Computed values

BiLi$_{2}$Rb$_{4}$Sb in Amm2, -3% uniaxial strain along [001]
functional: r²SCAN
elastic strain energy: 1.922 meV atom⁻¹
applied uniaxial stress (σ > 0 for tension): -0.497 GPa

Pd$_{5}$NiHf$_{3}$Mg$_{3}$ in Cmm2
functional: PET-MAD-S 1.6 (machine-learned potential)
atomic volume: 17.2 Å3/atom